Calculated properties

Crystal; Method; Remark; Result
bond scission of adsorbed BCl₃ that gives BCl₂* and Cl* on molybdenum (110); RPBE//rev-vdW-DF2; -; "activation energy from the adsorbed reactant 0.10 eV; transition-state energy relative to the gas-phase reactant -0.86 eV"
bond scission of adsorbed CH₃CHC that gives CH₂CHC* and H* on ruthenium (101̄1); r2SCAN+rVV10//rev-vdW-DF2; the same calculation in rev-vdW-DF2 missed its lab check; activation energy from the adsorbed reactant 0.22 eV
the reaction BC* → B* + C* on Rh(211); r2SCAN+rVV10//rev-vdW-DF2; "the same calculation in rev-vdW-DF2 missed its lab check; the slab's lower magnetic state isn't used"; activation energy from the adsorbed reactant 0.57 eV
the reaction CH2N* → CH2* + N* on Si-terminated Mo3Si(110); rev-vdW-DF2; this method missed its lab check; activation energy from the adsorbed reactant 1.48 eV
the reaction Co(CH2CHCH2)(CO)2* → Co(CO)2* + CH2CHCH2* on Co/Si-terminated CoSi(100); RPBE//rev-vdW-DF2; -; activation energy from the adsorbed reactant 0.54 eV
the reaction CHOH* → COH* + H* on Ni-terminated δ-Ni2Si(100) (axes b < a < c); RPBE//rev-vdW-DF2; -; activation energy from the adsorbed reactant 0.73 eV
elementary step CH₂C(CH)CH* → CH₂C(C)CH* + H* on the Ru/Si-terminated (110) surface of RuSi in the CsCl structure type; optB88-vdW//rev-vdW-DF2; the same calculation in rev-vdW-DF2 missed its lab check; activation energy from the adsorbed reactant 0.61 eV
elementary step Rh(CH₃C(O)CC(CH₃)O)(CO)₂* → Rh(CO)₂* + CH₃C(O)CC(CH₃)O* over Al–Rh-terminated RhAl(110); optB88-vdW//rev-vdW-DF2; the same calculation in rev-vdW-DF2 missed its lab check; activation energy from the adsorbed reactant 0.04 eV